AM05 gives TiNbN2 (P4/mmm) (+0.8% uniaxial strain along [001]) a computed band gap of 0.00 eV.
PBE gives Ta₃NbTi₂C₆ (C2) (P = 20 GPa) a longest distance from C to its first shell of neighbours of 2.210 Å and a change in volume of -5.795 %.
PBEsol gives PbMg₂SeTe₂ (Imm2) ([010] axis strained by +2%, remaining dimensions unchanged) a computed band gap of 1.27 eV.
SevenNet-0 (machine-learned potential) gives LaRuSi (P4/nmm) a lowest optical phonon at the zone centre (negative if imaginary) of 60.61 cm⁻¹.
Stillinger-Weber (force field) predicts that CdHgSSe (R3m) (-1.5% biaxial strain in the (0001) plane) has an energy relative to the unstrained cell of 4.371 meV/atom and a mean in-plane stress, positive in tension of -1.799 GPa.
PET-OMAD-S (machine-learned potential) predicts that Al₂Se₃ (P6₁) has a formation energy of -0.81 eV per atom. Experiment gives Al2Se3 (phase not stated) a formation enthalpy of -135 kcal/mol (298 K).
SevenNet-0 (machine-learned potential) gives Be₃ZnO₄ (Amm2) a lowest optical phonon at the zone centre (negative if imaginary) of 100.5 cm⁻¹.
GW (G₀W₀@PBE) predicts that MoSTe (P6₃mc) has a computed smallest direct gap of 1.663 eV.